Simulation summary

According to DFT-LDA, the scandium indium nitride Sc5In2N7 in Immm (ordered, space group Immm, 29% unlike pairs) (remark: doubtful: it includes the strain energy of another functional's geometry) has an energy measured from that of the Immm ordering with an unlike-pair fraction of 48% of -13.00 meV per atom.